Calculated properties

* In-Zn-O in the amorphous phase (In:Zn at. ratio 1:1), O atom (bonded to 4 Zn at 1.90 to 2.10 Å), sample 1, generated by quenching, no defect introduced: r2SCAN with semicore states (remark: such values missed their lab check; a learned potential made the glass) NQCC C_Q for ¹⁷O -1.93 MHz
* Si(100)-(2×1), with one NH2 and one H on each dimer, and every NH2 on the same side of the row, surface Si atom (bonded to H and 2 Si, and to C of the adsorbate; 1.6 Å below the adsorbate-free surface's top heavy atom) beside reacted acetic acid (inserted into a surface Si-Si bond), coverage 0.85 per nm²: r2SCAN+rVV10 (remark: other products may be lower) bond distance R(Si–H) 1.50 Å, shortest Si–Si bond length 2.34 Å, largest bond length d(Si–Si) 2.35 Å, Si–C bond length to the adsorbate 1.95 Å
* In-Ga-Zn oxide (amorphous, 1:1:2 metal atomic ratio), Zn atom (bonded to 4 O; 3.60 Å from the defect) at an O vacancy holding one H (charge +1; as H on metal; the missing O was bonded to 2 In and 2 Zn; nearest metals In at 1.9 Å, Zn at 2.5 Å, In at 2.6 Å, Zn at 3.0 Å and Zn at 3.4 Å): LAK on r2SCAN geometries (remark: such values missed their lab check; a learned potential made the glass) ⁶⁷Zn quadrupole coupling C_Q (eQV_zz/h) 20.3 MHz
* the gas-phase reaction AlH2(OiPr) → AlH + iPrOH: r2SCAN-D4//PBE0-D3(BJ) (remark: not checked against measurements) ΔH‡ (298 K), one step 279.2 kJ mol⁻¹
* a-Ga2O3, O atom (neighbours Ga at 1.84 Å (which has 4 O), Ga at 1.88 Å (5 O), Ga at 1.95 Å (3 O); 3.14 Å from the defect) at an O vacancy holding one H (charge -1; as H on metal; the missing O was bonded to 3 Ga; nearest metals Ga at 1.6 Å, Ga at 1.6 Å, Ga at 2.1 Å, Ga at 3.3 Å and Ga at 3.4 Å): HSE06 on r2SCAN geometries (remark: such values missed their lab check; a learned potential made the glass; metals trap two of the electrons, and in HSE06 such forms are almost never as stable as charge +1) NQCC C_Q for ¹⁷O 5.80 MHz, asymmetry parameter η of the electric field gradient tensor 0.54
* gas-phase EI fragmentation IrOI2 + e⁻ → [IrOI]⁺ + I + 2e⁻: B2GP-PLYP-D3(BJ)//ωB97X-D3(BJ) (remark: not checked against measurements; includes a large, rough spin-orbit shift; a ground state's spin is unsure) thermochemical threshold at 0 K 11.81 eV
* In-Ga-Zn oxide (amorphous, 2:1:1 metal atomic ratio), O atom (bonded to 2 In, 1 Ga and 1 Zn; 3.17 Å from the defect) at an O vacancy (charge 0; the missing O was bonded to 3 In and 1 Ga; nearest metals In at 1.5 Å, In at 1.9 Å, Ga at 2.4 Å, In at 2.8 Å and Zn at 3.2 Å): r2SCAN (remark: not checked against measurements; a learned potential made the glass; includes a lasting rearrangement of the glass; with the core hole its sign may differ) initial-state O 1s core-level binding energy shift relative to the O average in the defect-free film 0.13 eV, initial-state O 1s core-level shift (CLS) from the same atom's binding energy in the pristine structure -0.17 eV
* InGaZnO4 (amorphous, low density, 4.75 g/cm³), O atom (bonded to 2 In, 1 Ga and 1 Zn; 2.74 Å from the defect) at an O vacancy holding two H (charge 0; as two H on metals; the missing O was bonded to 2 In, 1 Ga and 1 Zn; nearest metals In at 2.0 Å, Ga at 2.3 Å, In at 2.5 Å, Zn at 2.5 Å and Zn at 3.4 Å): HSE06 on r2SCAN geometries (remark: such values missed their lab check; a learned potential made the glass) NQCC C_Q for ¹⁷O 2.77 MHz
* gaseous Ir(C15H23Si2)(cod) (C15H23Si2 has SMILES C[Si](C)(C)c1cc([Si](C)(C)C)[c-]2ccccc12), from the crystal with space group P21/c, 4 formula units per primitive cell, hypothetical packing copied from the Co analogue: rev-vdW-DF2 dipole moment μ 0.24 D, average length of the Ir–C bonds 2.209 Å
* diamond (carbon), Pt on a lattice site, defect conc. 1E20/cm3, q = -1, 3 unpaired e⁻, excl. free-carrier scattering: r2SCAN + T-matrix and Boltzmann transport (remark: this method missed its lab check on dopants that give free carriers; leaves out scattering by the defect's spin or reorientation) κL at 200 K 479 W/mK, κL at 400 K 430 W/mK, κL at 600 K 393 W/mK
* fluorine-terminated m-HfO2(-111) with a F surface density of 18.3 nm⁻², reaction Hf* + 4 F* + 2 Ga(NMe2)3(g) → Hf vacancy + HfF2(NMe2)2(g) + 2 GaF(NMe2)2(g) at a top Hf atom (originally bonded to already come out onto the surface, 6.3 Å from its site, and has 6 F), with surface reconstruction, 1.31 nm² surface cell: rev-vdW-DF2//r2SCAN+rVV10 (remark: r2SCAN+rVV10 missed its lab check on which materials etch; the surface has many rebuilt forms, and lower ones may exist; the surface is metastable, as it has a lower form) total reaction energy per atom removed 3.02 eV
* shorted ferroelectric capacitor with P4mm BaTiO3(001) meeting the terminal Rh plane of RhAl(001) at both interfaces, BaO-terminated film of 17 cation planes, RhAl electrodes (CsCl structure) coherently strained to the film, sharp interfaces, monodomain: TASK on r2SCAN+rVV10 geometries (remark: the same calculation in r2SCAN+rVV10 missed its lab check; the electrode is strained by up to 5.7%; includes any change in the interface's bonding) change in electron Schottky barrier height on polarization reversal (P away from minus toward the electrode) 0.06 eV
* the gas-phase ion-pair formation e⁻ + VMe3 → VMe2⁺ (rearranged) + CH3⁻ + e⁻: B2GP-PLYP-D3(BJ)//ωB97X-D3(BJ) (remark: not checked against measurements) thermochemical threshold at 0 K 8.68 eV
* (101) surface of α-cristobalite SiO2 with a single-silanol density of 4.9 nm⁻², Ru atom (in C7H11Ru; bonded to 5 C, and to 2 O of the surface) of the adsorbed product of the step O-H* + Ru(EtCp)(dmpd) → O-Ru(dmpd)* + EtCpH (dmpd = 2,4-dimethylpentadienyl), θ = 0.61 nm⁻²: HSE06 ΔSCF on r2SCAN+rVV10 geometries (remark: its lab check passed, but had no case like this; its calibration, in a metal, may not carry over; the product may have lower forms; less sure for a transition metal in a compound) Ru 3d5/2 BE (vs. E_vac of the adsorbate-free surface, one-point calibration to experiment) 286.62 eV
* interstitial H near the interface of SiO2 on Si(001) under 1.5% biaxial compression, 8.3 Å into Si from interface 1, 2 Si bonds at q = +1, 1 Si bonds at q = -1: HSE06 (remark: one site in one model) net spin magnetic moment in charge state -1 0.00 μB, distance from the H atom to its nearest bonded neighbor, Si, in the -1 charge state 1.704 Å, partial charge of the hydrogen atom from intrinsic atomic orbitals, charge state -1 -0.25 e
* the reaction SiH3OH* → SiH2OH* + H* on Si-terminated Mo3Si(110): harmonic transition-state theory on optB88-vdW//rev-vdW-DF2 (remark: the same calculation in rev-vdW-DF2 missed its lab check on barriers; no saddle was found on the path) log10 k_fwd (s⁻¹) at 200 °C 10.1, log10 k_fwd (s⁻¹) at 300 °C 10.7, log10 k_fwd (s⁻¹) at 400 °C 11.2, log10 of the site-normalized backward rate constant in s⁻¹ at unit coverages, 300 °C 13.1, log10 of the reaction probability per gas-surface collision at 300 °C 0.0
* SiBrI adsorbed on Si-terminated HfSi(210) (axes b < c < a): RPBE//rev-vdW-DF2 (remark: the same calculation in rev-vdW-DF2 missed its lab check) ΔEf [HBr(g)/SiH4(g)/HI(g)/H2(g) reference] -2.04 eV
* amorphous TiO2, one Ne atom, at one cell's lowest site, centred 2.43 Å from the nearest atom of the undisturbed glass, closest contact Ne to O 2.56 Å: r2SCAN+rVV10 (remark: not checked against measurements; a learned potential made the glass) solution energy (relative to the free gas, negative if bound) 0.11 eV, zero-point correction to the dissolution energy 0.03 eV
* the reaction Zn(C2H5)2F* → Zn(C2H5)2* + F* on Ru(0001): optB88-vdW//rev-vdW-DF2 (remark: the same calculation in rev-vdW-DF2 missed its lab check; only an estimate, as no saddle converged; a reactant or product has no intact minimum; further bonds break past the saddle) activation barrier relative to the adsorbed reactant 0.07 eV
* hydroxylated monoclinic-phase HfO2(-111) with 2.3 terminal OH/nm² and 2.3 bridging OH/nm², after adsorbing 6.1 HF/nm², removal of one surface atom as H2O(g), simulation cell with a 1.31 nm² cross-section parallel to the surface: r2SCAN+rVV10 (remark: not checked against measurements; a rebuilt layer, which a real surface needn't reach; an upper bound) energy cost of removal at the easiest site found, with any ligands abstracted from the surface 0.76 eV
* Ti3P [P42/n]: optB88-vdW//rev-vdW-DF2 (remark: not checked against measurements) free energy of formation from the elements (solid Ti + black phosphorus) at 200 °C, harmonic approximation -0.834 eV atom⁻¹, free energy of formation from the elements (solid Ti + black phosphorus) at 300 °C, harmonic approximation -0.828 eV atom⁻¹, free energy of formation from the elements (solid Ti + black phosphorus) at 400 °C, harmonic approximation -0.823 eV atom⁻¹
* diamond-cubic germanium, Cr on a lattice site, most favourable atomic arrangement for each defect charge: HSE06 lowest of the three principal elastic dipole components, charge -1, Fermi level pinned to the VBM (positive = lattice dilation) -1.4 eV, P2 (principal elastic dipole components ordered P1 ≤ P2 ≤ P3, positive = expansive), q = -1, EF = E_VBM -0.5 eV, largest elastic dipole eigenvalue at charge -1, Fermi energy at the valence-band maximum (positive if the lattice expands) 7.8 eV
* β-Si3N4(0001) with 6.0 NH2 and 6.0 NH per nm², C atom (in C13H17HfO; bonded to 3 C and Hf; one of 2 alike) of the adsorbed product of the step N-H* + Hf(MeCp)2Me(OMe) → N-Hf(MeCp)2(OMe)* + CH4, coverage 0.67 per nm²: r2SCAN+rVV10 (remark: the product may have lower forms) shortest C–C bond length 1.41 Å, largest bond length d(C–C) 1.49 Å, bond distance R(C–Hf) 2.63 Å, vertical distance above the highest heavy atom of the adsorbate-free surface 3.5 Å
* Mo self-diffusion along the Σ5 (001) twist grain boundary in bcc Mo: PBEsol (remark: the same calculation in r2SCAN missed its lab check) Mo monovacancy formation energy 1.48 eV, E_f(Mo_i) 2.05 eV
* bare Ag(100) following chlorine adsorption, 6.0 × 10¹⁴ cm⁻² Cl added, reaction 1/2 Cl2(g) → Cl(surface), simulation cell with a 1.33 nm² cross-section parallel to the surface: RPBE//r2SCAN+rVV10 (remark: r2SCAN+rVV10 missed its lab check) mean differential reaction energy over the range from zero to this coverage -1.33 eV, interval-averaged reaction energy (coverage from 3.0/nm² to the current coverage) -1.28 eV
* intermediate in the aqueous oxidation of the Si-Si bond of Si(SiH3)(OH)F-SiH3 (a cluster model of silicon) by H2O2, 3 further explicit waters, etchant at 1 mol/L, multistep oxidation; at this point: adduct: B3LYP-D4/C-PCM internuclear distance of the scissile Si–Si bond to the leaving group 2.367 Å
* gas-phase dissociation Zn(OMe)⁺ → Zn⁺ + OCH3: ωB97M-V//ωB97X-D3(BJ) (remark: not checked against measurements; the ion is at best metastable) E_diss at 0 K 2.09 eV
* a shorted capacitor of polar (Pca21) ZrO2 (111) between Pt(111) electrodes, 6 cation planes thick, fcc Pt strained to fit the film, abrupt single-domain model, polarization counted from cubic fluorite: PBEsol with a finer k-mesh on r2SCAN+rVV10 geometries (remark: the same calculation in r2SCAN+rVV10 missed its lab check; includes any change in the interface's bonding) change in electron Schottky barrier height on polarization reversal (P away from minus toward the electrode) 0.07 eV
* an isolated pair of neutral Mn and Te atoms, lowest electronic state found, relative to the separate atoms: scalar-relativistic PBE0 (remark: not checked against measurements) interaction energy at a separation of 1.3 Å 46.64 eV, interaction energy at a separation of 1.4 Å 30.48 eV, interaction energy at a separation of 1.5 Å 19.59 eV, interaction energy at a separation of 1.6 Å 11.99 eV, interaction energy at a separation of 1.8 Å 3.337 eV, interaction energy at a separation of 2 Å -0.485 eV
* orthorhombic molybdenum mononitride [Pnma, no. 62], W diffusing by the vacancy mechanism, replacing molybdenum, paired with a molybdenum vacancy, axes b < c < a, rich limits from the pure elements or spontaneous vacancy formation, competing compounds not considered: r2SCAN (remark: this method missed its lab check; the perfect host can distort, which makes this less sure; diffusion in real samples may be far faster) Mo-rich activation energy for diffusion via equilibrium vacancies 3.59 eV, N-rich activation energy for diffusion via equilibrium vacancies 2.57 eV
* V_O with added H near the a-SiO2/a-InGaZnO4 interface, z = 2.2 Å into amorphous InGaZnO4, with z = 0 at interface 1: TASK (remark: one site in one model; a metastable level in HSE06; the glass itself may hold the carrier; the passivant doesn't stay bonded at the defect; includes a wider rearrangement of the stack; its depth differs with its charge; the same calculation in HSE06 missed its lab check) +2/+1 trap level above the valence band edge of amorphous InGaZnO4 0.97 eV
* S_Al in Al3Sc(111) (Al/Sc-terminated, site depth 4.9 Å): r2SCAN+rVV10 on rescaled rev-vdW-DF2 geometries (remark: the same calculation in rev-vdW-DF2 missed its lab check on pure metals) substitutional formation energy E_f (μ_S from gaseous H2S minus H2, μ_Al from bulk solid Al) 0.31 eV